DFT (PBE) predicts that rhombohedral Ge1 H1 I1 La2 (R3m) has a formation energy of -0.97 eV per atom.
r2SCAN meta-GGA predicts that cubic Ni9 Y6 Zn14 (Fm-3m) has a formation energy of -0.37 eV per atom.
HSEsol gives tetragonal Ge1 Li2 Se4 Zn1 (I-4) a formation energy of -0.90 eV per atom.
r2SCAN meta-GGA predicts that orthorhombic Ag2 Ge1 S4 Zn1 (Pmn2_1) has a formation energy of -0.47 eV per atom. In the lab, Ag2 Ge1 S4 Zn1 (phase not stated) shows a formation enthalpy of -448.9 kJ/mol (298.15 K, from equilibrium with GeS, Ge and ZnS, extrapolated from about 500 K, EMF of galvanic cells).
r2SCANh predicts that LuCuS2 (P3m1) has a formation energy of -1.61 eV per atom.
r2SCAN meta-GGA gives wurtzite GaP (P6_3mc) a formation energy of -0.52 eV per atom. In the lab, GaP (cubic, F-43m) shows a formation enthalpy of -0.529 eV/atom.
DFT (PBE) gives WOs (Pmma) a formation energy of 0.09 eV per atom.
r2SCAN meta-GGA gives trigonal Bi4 Mg5 Pr1 (P-3m1) a formation energy of -0.46 eV per atom.
r2SCAN+rVV10 gives tetragonal Na3 S4 Ta1 (P-42_1c) a formation energy of -1.32 eV per atom.
r2SCAN+U predicts that rhombohedral Cl6 Mn1 Pd1 Tl2 (R32) has a formation energy of -1.17 eV per atom.
r2SCAN meta-GGA predicts that tetragonal Ba1 Pt1 Sm1 (P4/nmm) has a formation energy of -0.83 eV per atom.
DFT (PBE) predicts that CrTiVO6 (P42nm) has a formation energy of -2.42 eV per atom.
r2SCAN+rVV10 predicts that orthorhombic H2 Na1 O4 Sb1 (Pnc2) has a formation energy of -1.54 eV per atom.
r2SCAN meta-GGA predicts that cubic In1 Ni4 Sm1 (F-43m) has a formation energy of -0.33 eV per atom.
r2SCAN meta-GGA gives tetragonal Cu4 S4 Ti1 (I-42m) a formation energy of -0.73 eV per atom.
r2SCAN+rVV10 predicts that monoclinic Nb1 O6 Sc1 Sn2 (Pc) has a formation energy of -2.52 eV per atom.
r2SCAN+rVV10 gives InAlCl4 (P21/c) a formation energy of -1.61 eV per atom.
PBE0 gives rhombohedral Be3 F12 Sc2 (R-3c) a formation energy of -3.79 eV per atom.
r2SCAN meta-GGA predicts that tetragonal Ag2 Li2 Si1 Te4 (I-42m) has a formation energy of -0.38 eV per atom.
rev-vdW-DF2 gives HgBr2 (Cmc21) a formation energy of -0.43 eV per atom. Experiment gives HgBr2 (Cmc21) a formation enthalpy of -169 kJ/mol, or -0.584 eV/atom (orthorhombic).
r2SCAN+U gives orthorhombic Fe1 Li3 O4 (Cmmm) a formation energy of -1.73 eV per atom.
DFT (PBE) gives monoclinic Eu1 Rb4 Se6 Si2 (C2) a formation energy of -1.13 eV per atom.
r2SCAN meta-GGA gives KLi3Te2 (P4/nmm) a formation energy of -1.23 eV per atom.
r2SCAN+rVV10 gives orthorhombic N1 O1 Te2 Th2 (Immm) a formation energy of -2.31 eV per atom.
r2SCAN meta-GGA predicts that InHTe (P213) has a formation energy of -0.16 eV per atom.
r2SCAN+rVV10 predicts that anti-Th3P4-type Nd4Sb3 has a formation energy of -1.27 eV per atom.
r2SCAN+U+rVV10 predicts that Na2Mn5Cl12 (Pm) has a formation energy of -1.71 eV per atom.
DFT (PBE) predicts that tetragonal Mg1 O6 P2 (I-42m) has a formation energy of -2.35 eV per atom.
r2SCAN+rVV10 predicts that tetragonal I6 K2 Te1 (P4_2/m) has a formation energy of -0.81 eV per atom.
r2SCAN+rVV10 predicts that tetragonal Cd1 Ge1 Te4 Tl2 (I-42m) has a formation energy of -0.33 eV per atom.
r2SCAN+rVV10 gives tetragonal Br2 Ca2 Co1 O2 (I4/mmm) a formation energy of -2.25 eV per atom.
r2SCAN+rVV10 gives orthorhombic Cs1 N1 O3 Si2 (Imma) a formation energy of -2.48 eV per atom.